Calculated properties

Within WC, a sheet of Ge4S5Se3 (remark: doubtful) is found to have an E_vac − EF of 5.67 eV.